Relaxed structures from a DFT study of an As dangling bond (backed by one As, one Ga and one In) near the interface of Al2O3 on As-terminated In0.5Ga0.5As(001)

They can include metastable forms and reference structures, such as a clean host or a free molecule. Learned potentials proposed many of the starting structures, and made any amorphous part.

A reaction's end (Al58As56FGa24H5In24O81), relaxed in r2SCAN:
249
Lattice="11.849 0 0 0 11.7451 0 -0.5169 -0.4714 31.2563" pbc="T T T"
As 7.93 2.099 0.223
As 4.127 4.708 0.202
As 0.991 0.82 0.252
As 8.124 7.739 0.261
As 10.646 4.824 0.404
H 5.235 5.734 0.391
As 0.652 6.495 0.495
As 3.539 9.379 0.639
As 9.59 9.688 0.74
In -0.023 2.792 1.6
In 5.834 8.724 1.566
Ga 2.686 11.484 1.603
Ga 8.51 0.075 1.728
In 5.711 2.951 1.692
Ga 2.625 5.721 1.902
Ga 9.006 5.919 1.864
In 11.699 8.556 1.981
As 4.134 1.296 3.036
As 10.102 1.395 3.117
As 7.388 4.408 3.124
As 4.2 7.193 3.18
As 7.323 10.163 3.208
As 1.447 4.128 3.328
As 1.424 10.136 3.302
As 10.118 7.232 3.564
Ga 8.705 2.831 4.591
In 5.704 11.655 4.648
Ga 2.872 2.715 4.696
In 5.719 5.719 4.701
Ga 2.834 8.641 4.681
In 11.605 11.612 4.67
In 11.744 5.627 4.823
Ga 8.674 8.739 4.812
As 1.435 1.287 6.137
As 7.346 1.36 6.097
As 4.156 10.15 6.147
As 4.185 4.2 6.183
As 10.034 4.215 6.187
As 1.476 7.193 6.182
As 7.289 7.219 6.185
As 10.065 10.181 6.223
Ga 8.688 -0.09 7.62
In 11.69 2.763 7.62
Ga 2.808 5.699 7.617
Ga 8.683 5.745 7.621
In 11.687 8.655 7.64
Ga 2.781 11.58 7.631
In 5.78 2.766 7.664
In 5.727 8.698 7.669
As 4.155 1.296 9.112
As 10.073 1.324 9.091
As 1.42 4.264 9.08
As 7.34 4.286 9.116
As 4.141 7.17 9.087
As 10.053 7.199 9.097
As 1.429 10.126 9.115
As 7.346 10.181 9.101
Ga 2.788 2.798 10.54
Ga 8.733 2.815 10.536
In 5.763 -0.139 10.622
In 11.667 -0.143 10.566
In 5.711 5.73 10.596
In 11.632 5.697 10.558
Ga 2.778 8.612 10.558
Ga 8.702 8.704 10.568
As 1.394 1.379 12.002
As 7.375 1.404 12.032
As 1.369 7.164 12.015
As 7.313 7.225 12.019
As 4.187 10.042 12.006
As 4.129 4.233 12.068
As 10.082 4.203 12.062
As 10.085 10.157 12.055
Ga 2.797 -0.163 13.312
Ga 8.663 5.708 13.414
Ga 8.767 -0.024 13.49
Ga 2.676 5.665 13.492
In -0.183 8.648 13.521
In -0.161 2.784 13.614
In 5.799 2.837 13.569
In 5.757 8.634 13.612
As 4.141 1.241 14.795
As 1.43 10.248 14.826
As 4.008 7.108 14.943
As 9.972 7.136 14.883
As 7.42 10.27 14.898
As 1.392 4.244 15.15
As 7.321 4.418 15.063
As 10.13 1.335 15.154
Ga 8.787 8.779 16.324
Ga 2.851 8.855 16.28
In 5.629 -0.205 16.375
Ga 2.783 2.516 16.415
Ga 8.7 2.927 16.471
In 11.528 5.781 16.492
In -0.089 -0.237 16.627
In 5.52 5.715 16.588
As 0.758 7.969 17.51
As 6.585 7.972 17.511
H 8.423 0.325 17.739
As 2.122 0.58 17.793
As 7.318 1.364 17.768
As 4.559 3.506 17.763
As 10.645 9.459 17.939
As 4.669 9.6 17.868
As 9.979 4.508 18.242
H 1.084 7.68 18.962
Al 2.998 3.962 19.434
O 9.601 -0.241 19.741
O 1.396 4.673 19.74
O 6.871 5.901 19.818
Al -0.175 3.752 19.856
Al 6.913 7.851 19.904
O -0.009 1.965 19.962
Al 8.626 5.714 19.967
Al 1.568 1.064 20.085
Al 7.461 1.753 20.195
O 6.935 9.624 20.183
O 4.516 0.371 20.302
O 8.767 7.49 20.393
Al 10.398 1.053 20.498
O 9.131 2.339 20.518
O 3.812 5.175 20.549
Al 8.325 10.676 20.519
Al 5.616 10.832 20.608
Al 4.496 1.984 20.748
O 2.735 2.512 20.654
O 6.096 2.812 20.7
O 7.119 0.175 20.949
Al 5.467 5.755 20.87
Al 2.12 5.855 21.029
O 5.447 7.523 21.078
O 1.139 -0.111 21.287
O 2.624 7.532 21.397
O 11.137 3.877 21.58
O 8.732 4.965 21.596
O 0.375 6.401 21.586
Al 9.841 8.251 21.651
O -0.313 8.904 21.842
O 9.122 9.875 21.88
Al 9.33 3.331 22.011
Al 4.135 8.327 21.999
O 4.718 10.047 21.996
O 10.497 0.74 22.276
O 6.232 5.14 22.399
Al 1.071 7.86 22.385
Al 0.645 10.412 22.375
O 4.412 2.666 22.489
Al 6.174 3.34 22.455
O 1.98 4.775 22.487
O 7.788 2.555 22.636
Al 0.179 4.999 22.618
Al 2.706 3.207 22.723
Al 7.919 5.908 22.913
O 9.285 7.169 22.978
O 1.923 9.401 23.033
Al 9.732 10.851 23.223
Al 11.405 1.849 23.333
O 1.231 2.434 23.293
Al 4.782 10.98 23.563
O 5.885 0.746 23.746
O 10.093 3.004 23.667
O 4.098 7.723 23.704
O 11.406 10.735 23.827
O 8.461 0.026 24.001
Al 7.467 1.486 24.01
O 3.523 0.52 24.098
O 1.23 7.288 24.081
O 7.091 7.069 24.216
O 6.112 3.154 24.306
O 11.439 5.169 24.304
O 6.119 9.994 24.342
Al 4.627 1.945 24.422
O 8.307 4.857 24.374
O 9.046 9.443 24.531
O 3.218 3.307 24.599
Al 8.811 7.72 24.615
Al 2.576 8.564 24.553
Al 5.394 7.193 24.769
O 3.754 9.974 24.835
Al 9.952 4.299 24.894
Al 7.693 10.45 24.941
O -0.035 1.408 25.009
Al 6.678 4.629 25.102
Al 1.518 2.405 25.194
O 5.118 5.486 25.252
Al 0.822 6.06 25.315
Al -0.137 -0.279 25.409
Al 3.008 -0.29 25.657
O 7.895 1.667 25.804
Al 3.608 4.618 25.793
O 2.489 5.908 25.926
O 9.591 6.947 25.93
O 1.35 10.751 25.95
Al 5.303 9.854 25.974
O 4.931 1.972 26.248
O 0.977 3.712 26.219
O 2.449 1.315 26.261
O 5.324 8.093 26.302
O 2.226 8.442 26.308
O 9.857 3.454 26.439
O 10.326 0.038 26.495
Al 9.522 1.658 26.609
O 7.069 10.291 26.571
Al 6.547 2.329 26.751
O 6.812 4.094 26.75
O 0.307 6.691 26.902
O 4.394 11.115 26.865
Al 10.597 7.537 27.218
O 11.147 9.236 27.255
Al 1.136 9.556 27.346
O 3.508 3.856 27.436
Al 3.489 2.038 27.519
Al 2.157 6.984 27.457
Al 1.094 3.663 27.963
Al 5.212 7.616 28.036
Al 10.601 10.79 28.013
O 3.838 6.523 28.235
Al 7.658 10.025 28.23
Al 9.685 3.716 28.288
O 8.331 8.449 28.274
O 9.361 1.949 28.374
O 6.875 2.023 28.419
Al 6.751 4.837 28.352
O 6.574 6.567 28.443
O 0.443 11.115 28.398
O 1.834 2.13 28.592
O 1.792 8.43 28.649
O 8.996 11.147 28.642
Al 4.733 11.218 28.631
O 11.346 4.113 28.671
O 1.685 5.286 28.699
O 8.46 4.917 28.756
O 10.329 6.759 28.81
O 4.702 9.155 28.763
O 4.429 1.337 28.891
Al 3.611 4.89 28.963
O 6.517 11.173 29.011
Al 8.433 6.88 29.06
Al 7.977 0.808 29.186
O 5.409 4.093 29.213
O 2.959 11.028 29.169
Al 1.543 0.461 29.338
Al -0.09 5.744 29.329
Al 3.07 9.267 29.576
Al 5.644 2.35 29.691
F 9.798 9.394 30.368
H 0.426 8.859 30.641
H 0.218 9.555 30.819

A reaction's end (Al58As56FGa24H5In24O81), relaxed in HSE06:
249
Lattice="11.849 0 0 0 11.7451 0 -0.5169 -0.4714 31.2563" pbc="T T T"
H 0.213 0.014 0.073
As 4.122 4.721 0.189
As 1.265 1.077 0.278
As 7.903 2.067 0.261
As 8.015 7.693 0.271
As 10.571 4.829 0.358
H 5.218 5.748 0.427
As 0.591 6.487 0.414
As 3.422 9.318 0.622
As 9.428 9.655 0.671
In 5.734 8.671 1.571
In 11.623 2.843 1.691
In 5.691 2.954 1.665
Ga 2.742 11.41 1.698
Ga 8.394 11.702 1.745
Ga 2.55 5.724 1.841
In 11.595 8.588 1.797
Ga 8.939 5.925 1.857
As 4.11 1.319 3.044
As 9.998 1.317 3.116
As 7.335 4.406 3.124
As 4.117 7.165 3.174
As 7.151 10.15 3.243
As 1.378 4.142 3.302
As 1.301 10.11 3.252
As 10.098 7.278 3.494
Ga 8.639 2.824 4.585
Ga 2.794 2.72 4.685
In 5.663 5.714 4.696
Ga 2.742 8.632 4.65
In 11.549 11.597 4.68
In 5.61 11.655 4.694
In 11.67 5.659 4.788
Ga 8.604 8.737 4.759
As 1.369 1.285 6.129
As 7.285 1.357 6.099
As 4.057 10.137 6.145
As 4.128 4.195 6.167
As 9.986 4.221 6.158
As 1.405 7.19 6.173
As 7.236 7.22 6.163
As 9.996 10.163 6.205
Ga 8.636 -0.098 7.616
In 11.632 2.773 7.606
Ga 2.753 5.699 7.607
Ga 8.628 5.743 7.606
In 5.669 8.697 7.645
In 11.622 8.653 7.632
Ga 2.71 11.577 7.639
In 5.723 2.769 7.66
As 4.108 1.292 9.104
As 10.031 1.322 9.078
As 1.366 4.262 9.071
As 7.286 4.286 9.106
As 4.097 7.168 9.074
As 10.005 7.191 9.09
As 1.36 10.12 9.115
As 7.287 10.172 9.088
Ga 2.745 2.799 10.537
Ga 8.687 2.812 10.528
In 5.719 -0.14 10.615
In 11.617 -0.138 10.569
In 5.665 5.733 10.59
In 11.59 5.699 10.554
Ga 2.732 8.611 10.553
Ga 8.652 8.699 10.562
As 1.352 1.377 11.999
As 7.331 1.398 12.026
As 1.328 7.16 12.013
As 7.267 7.221 12.017
As 4.152 10.04 11.997
As 4.097 4.23 12.064
As 10.048 4.199 12.052
As 10.043 10.152 12.05
Ga 2.768 -0.16 13.311
Ga 8.627 5.702 13.409
Ga 8.731 -0.027 13.491
Ga 2.647 5.664 13.493
In -0.217 8.65 13.518
In -0.193 2.787 13.611
In 5.767 2.835 13.568
In 5.72 8.637 13.609
As 4.117 1.241 14.801
As 1.402 10.244 14.822
As 3.986 7.11 14.944
As 9.946 7.132 14.873
As 7.376 10.268 14.899
As 10.109 1.332 15.149
As 1.36 4.243 15.148
As 7.293 4.411 15.063
Ga 8.756 8.773 16.309
Ga 2.829 8.86 16.284
In 5.604 -0.198 16.387
Ga 2.76 2.52 16.425
Ga 8.688 2.927 16.478
In 11.504 5.786 16.485
In -0.099 -0.231 16.619
In 5.496 5.714 16.584
As 0.719 7.981 17.49
As 6.558 7.968 17.51
H 8.424 0.315 17.728
As 2.119 0.561 17.791
As 7.316 1.352 17.774
As 4.564 3.499 17.753
As 10.619 9.469 17.906
As 4.661 9.593 17.865
As 9.996 4.495 18.245
H 1.037 7.686 18.942
Al 3.028 3.949 19.458
O 9.619 -0.232 19.739
O 1.429 4.663 19.758
O 6.895 5.905 19.825
Al -0.144 3.746 19.868
Al 6.931 7.85 19.905
O 0.017 1.961 19.973
Al 8.649 5.715 19.976
Al 1.586 1.047 20.099
Al 7.493 1.742 20.204
O 6.962 9.625 20.172
O 4.551 0.361 20.304
O 8.792 7.49 20.394
Al 10.426 1.046 20.512
O 9.161 2.334 20.524
Al 8.355 10.675 20.517
O 3.846 5.165 20.565
Al 5.653 10.83 20.619
O 2.771 2.49 20.661
O 6.126 2.793 20.712
Al 4.528 1.966 20.77
Al 5.497 5.755 20.883
O 7.148 0.166 20.955
Al 2.154 5.838 21.055
O 5.472 7.522 21.085
O 1.146 -0.123 21.3
O 2.655 7.519 21.407
O 11.163 3.888 21.58
O 8.767 4.957 21.597
O 0.419 6.385 21.612
Al 9.855 8.252 21.66
O -0.297 8.888 21.859
O 9.148 9.877 21.878
Al 9.376 3.324 22.015
Al 4.159 8.33 22.003
O 4.76 10.046 22.004
O 10.524 0.722 22.281
O 6.274 5.131 22.403
Al 1.099 7.853 22.393
Al 0.649 10.407 22.399
O 4.446 2.663 22.499
Al 6.216 3.33 22.463
O 2.013 4.75 22.503
O 7.832 2.556 22.648
Al 0.215 4.979 22.638
Al 2.735 3.185 22.752
Al 7.962 5.886 22.92
O 9.286 7.173 22.98
O 1.949 9.397 23.018
Al 9.748 10.832 23.243
O 1.256 2.416 23.315
Al 11.441 1.79 23.365
Al 4.835 10.988 23.567
O 10.15 2.981 23.663
O 4.125 7.731 23.705
O 5.937 0.759 23.752
O 11.414 10.729 23.853
O 8.502 0.032 24.026
Al 7.518 1.496 24.032
O 3.581 0.53 24.095
O 1.249 7.302 24.096
O 6.158 3.167 24.314
O -0.377 5.163 24.328
O 7.112 7.019 24.252
Al 4.678 1.951 24.422
O 8.365 4.845 24.38
O 6.162 10.008 24.352
Al 2.603 8.589 24.543
O 9.045 9.442 24.514
O 3.254 3.294 24.605
Al 8.821 7.721 24.618
Al 5.408 7.194 24.776
O 3.806 9.982 24.82
Al 9.998 4.25 24.899
O 0.009 1.358 25.032
Al 7.726 10.468 24.966
Al 6.711 4.666 25.086
Al 1.539 2.371 25.21
O 5.129 5.488 25.239
Al 0.846 6.08 25.33
Al -0.135 -0.329 25.485
Al 3.051 -0.285 25.634
O 7.94 1.668 25.828
Al 3.627 4.622 25.777
O 1.424 10.717 25.84
O 2.507 5.906 25.932
O 9.613 7.013 25.95
Al 5.333 9.859 25.973
O 4.984 1.977 26.243
O 1.025 3.692 26.223
O 2.498 1.304 26.276
O 5.351 8.102 26.302
O 2.289 8.431 26.293
O 9.899 3.427 26.452
O 10.365 0.031 26.584
O 7.087 10.289 26.586
Al 9.561 1.621 26.678
Al 6.594 2.361 26.742
O 6.841 4.124 26.736
O 4.411 11.107 26.869
O 0.342 6.681 26.95
O 11.242 9.282 27.115
Al 10.653 7.608 27.197
Al 1.201 9.58 27.282
O 3.573 3.879 27.42
Al 3.555 2.07 27.487
Al 2.219 7.007 27.452
Al 1.137 3.686 27.959
Al 5.252 7.64 28.036
O 3.883 6.544 28.24
Al 7.681 10.094 28.249
Al 10.703 10.701 28.209
O 0.613 11.207 28.223
Al 9.722 3.746 28.288
Al 6.786 4.855 28.338
O 9.388 1.997 28.43
O 6.91 2.076 28.42
O 6.622 6.589 28.396
O 8.344 8.527 28.4
O 1.903 2.179 28.596
O -0.463 4.164 28.646
O 1.836 8.471 28.62
Al 4.773 11.246 28.625
O 8.996 11.218 28.64
O 8.493 4.949 28.74
O 1.745 5.3 28.684
O 10.337 6.816 28.776
O 4.738 9.163 28.783
O 4.462 1.372 28.872
Al 3.655 4.906 28.945
Al 8.447 6.903 29.038
O 6.527 11.224 29.018
Al 1.649 0.483 29.212
Al 8.003 0.856 29.192
O 5.447 4.13 29.226
Al -0.042 5.823 29.202
O 3.05 11.062 29.24
Al 3.099 9.286 29.571
Al 5.673 2.377 29.679
F 10.908 9.851 29.68
H 9.252 9.427 30.495

A reaction's end (Al58As56FGa24H5In24O81), relaxed in HSE06:
249
Lattice="11.849 0 0 0 11.7451 0 -0.5169 -0.4714 31.2563" pbc="T T T"
As 7.893 2.103 0.213
As 4.152 4.719 0.205
As 2.009 1.67 0.346
H 5.225 5.804 0.347
As 8.155 7.746 0.257
As 10.68 4.83 0.394
As 0.671 6.513 0.478
As 3.494 9.384 0.636
As 9.643 9.684 0.692
In 5.825 8.727 1.53
In 0.011 2.804 1.617
Ga 2.792 11.535 1.618
Ga 8.499 0.079 1.692
In 5.687 2.971 1.688
Ga 2.638 5.72 1.891
Ga 9.037 5.923 1.86
In 11.725 8.563 1.973
As 4.233 1.298 3.124
As 10.135 1.377 3.073
As 7.406 4.416 3.099
As 4.225 7.206 3.157
As 7.346 10.153 3.168
As 1.441 10.186 3.257
As 1.464 4.153 3.352
As 10.164 7.235 3.556
Ga 8.751 2.859 4.557
Ga 2.868 8.681 4.645
Ga 2.915 2.736 4.706
In 5.758 5.743 4.683
In 11.64 11.633 4.666
In 5.805 11.666 4.69
In -0.06 5.658 4.845
Ga 8.713 8.749 4.789
As 1.46 1.309 6.136
As 7.426 1.39 6.109
As 4.201 10.167 6.137
As 4.229 4.235 6.178
As 10.073 4.233 6.179
As 1.517 7.242 6.176
As 7.321 7.238 6.173
As 10.1 10.197 6.209
Ga 8.741 -0.073 7.633
In 5.82 2.788 7.649
In 11.719 2.78 7.62
Ga 2.845 5.731 7.611
Ga 8.714 5.761 7.614
In 11.718 8.68 7.637
Ga 2.816 11.598 7.622
In 5.757 8.709 7.663
As 4.194 1.319 9.1
As 10.119 1.342 9.105
As 1.446 4.29 9.071
As 7.367 4.303 9.114
As 4.178 7.19 9.093
As 10.088 7.218 9.091
As 1.457 10.147 9.114
As 7.373 10.196 9.094
Ga 2.817 2.82 10.532
Ga 8.758 2.83 10.541
In -0.145 -0.128 10.577
In 5.791 -0.122 10.612
In 5.739 5.742 10.597
In 11.66 5.715 10.554
Ga 2.805 8.632 10.56
Ga 8.729 8.719 10.566
As 1.421 1.402 12.005
As 7.392 1.416 12.034
As 1.39 7.181 12.017
As 7.334 7.241 12.019
As 4.219 10.064 12.004
As 10.111 4.225 12.062
As 4.157 4.25 12.07
As 10.114 10.171 12.058
Ga 2.824 -0.144 13.313
Ga 8.681 5.722 13.418
Ga 8.787 -0.013 13.494
Ga 2.697 5.681 13.496
In -0.162 8.658 13.525
In -0.142 2.8 13.613
In 5.815 2.845 13.57
In 5.778 8.648 13.609
As 4.158 1.259 14.808
As 1.451 10.26 14.825
As 4.033 7.129 14.946
As 9.994 7.149 14.889
As 7.43 10.278 14.904
As 7.329 4.429 15.065
As 10.149 1.352 15.154
As 1.4 4.262 15.153
Ga 8.805 8.792 16.326
Ga 2.865 8.868 16.288
In 5.645 -0.191 16.376
Ga 2.787 2.534 16.422
Ga 8.714 2.943 16.477
In 11.538 5.792 16.502
In -0.066 -0.223 16.612
In 5.527 5.723 16.589
As 0.761 7.988 17.5
As 6.59 7.98 17.514
H 8.438 0.337 17.739
As 2.138 0.581 17.797
As 7.328 1.371 17.764
As 4.569 3.514 17.772
As 10.666 9.483 17.927
As 4.698 9.611 17.868
As 9.987 4.505 18.244
H 1.092 7.705 18.951
Al 2.991 3.941 19.446
O 9.569 -0.262 19.749
O 1.388 4.646 19.748
O 6.861 5.892 19.826
Al -0.181 3.719 19.863
Al 6.898 7.833 19.912
O -0.023 1.93 19.972
Al 8.617 5.705 19.974
Al 1.553 1.025 20.098
Al 7.446 1.73 20.196
O 6.917 9.599 20.208
O 4.484 0.342 20.314
O 8.757 7.476 20.4
Al 10.378 1.023 20.506
O 9.117 2.315 20.518
Al 8.299 10.66 20.535
O 3.798 5.157 20.563
Al 5.586 10.802 20.602
O 2.725 2.49 20.674
O 6.077 2.783 20.701
Al 4.484 1.951 20.759
O 7.084 0.154 20.936
Al 5.455 5.735 20.874
Al 2.102 5.832 21.041
O 5.426 7.498 21.084
O 1.117 -0.153 21.297
O 2.602 7.509 21.416
O 11.121 3.853 21.579
O 8.722 4.945 21.598
O 0.362 6.377 21.59
Al 9.813 8.238 21.668
O -0.343 8.872 21.877
O 9.106 9.865 21.891
Al 9.315 3.308 22.005
Al 4.116 8.298 22.009
O 4.69 10.019 21.998
O 10.484 0.706 22.28
O 6.224 5.113 22.398
Al 1.048 7.823 22.414
Al 0.613 10.382 22.396
O 4.402 2.637 22.494
Al 6.162 3.314 22.454
O 1.956 4.743 22.485
O 7.771 2.527 22.631
Al 0.159 4.976 22.617
Al 2.689 3.177 22.699
Al 7.907 5.88 22.917
O 9.247 7.155 22.985
O 1.875 9.363 23.068
Al 9.708 10.824 23.249
Al 11.39 1.816 23.329
O 1.215 2.406 23.282
Al 4.754 10.953 23.565
O 10.074 2.967 23.653
O 4.08 7.702 23.713
O 5.867 0.72 23.758
O 11.385 10.73 23.86
O 8.437 0.008 24.014
Al 7.442 1.471 24.016
O 3.509 0.49 24.086
O 1.222 7.22 24.097
O 7.069 7.028 24.232
O 6.108 3.129 24.305
O 11.404 5.141 24.296
O 6.081 9.965 24.345
Al 4.605 1.921 24.414
O 8.3 4.833 24.373
O 9.003 9.429 24.525
O 3.202 3.302 24.577
Al 8.778 7.705 24.621
Al 2.547 8.516 24.571
Al 5.372 7.169 24.774
O 3.713 9.947 24.841
Al 9.935 4.251 24.879
Al 7.651 10.435 24.939
O -0.051 1.409 25.014
Al 6.664 4.616 25.09
Al 1.503 2.415 25.163
O 5.102 5.46 25.24
Al 0.823 5.967 25.336
Al -0.156 -0.271 25.441
Al 2.983 -0.303 25.65
O 7.869 1.648 25.81
Al 3.592 4.605 25.78
O 2.505 5.92 25.937
O 9.555 6.977 25.952
Al 5.265 9.828 25.973
O 1.32 10.778 26.03
O 2.44 1.324 26.207
O 4.904 1.978 26.236
O 0.977 3.776 26.153
O 5.293 8.068 26.304
O 2.178 8.445 26.324
O 9.842 3.422 26.432
O 10.321 0.038 26.536
Al 9.486 1.639 26.626
O 7.032 10.26 26.569
Al 6.518 2.328 26.739
O 6.799 4.088 26.739
O 4.377 11.116 26.84
O 0.294 6.656 26.901
Al 10.602 7.525 27.213
O 11.129 9.232 27.281
O 3.478 3.854 27.422
Al 1.108 9.552 27.385
Al 3.453 2.038 27.486
Al 2.135 6.982 27.46
Al 1.08 3.679 27.913
Al 5.191 7.599 28.041
Al 10.557 10.768 28.058
Al 7.599 10.024 28.236
Al 9.662 3.709 28.281
Al 6.729 4.82 28.345
O 3.81 6.522 28.256
O 9.313 1.95 28.38
O 6.826 2.02 28.409
O 6.554 6.55 28.437
O 8.275 8.465 28.352
O 1.781 2.123 28.485
O 0.367 11.108 28.526
O 11.328 4.11 28.629
O 8.938 11.139 28.647
Al 4.692 11.219 28.602
O 1.667 5.271 28.692
O 1.753 8.416 28.669
O 8.436 4.903 28.753
O 10.303 6.746 28.795
O 4.679 9.144 28.751
O 4.375 1.331 28.866
Al 3.585 4.879 28.956
O 6.466 11.183 29
Al 8.41 6.868 29.056
O 2.92 11 29.103
Al 7.924 0.81 29.177
O 5.378 4.082 29.194
Al 1.542 0.472 29.316
Al -0.114 5.732 29.313
Al 3.048 9.257 29.565
Al 5.588 2.339 29.674
F 10.038 9.379 30.396
H 9.951 0.236 30.888
H 10.696 0.334 30.933
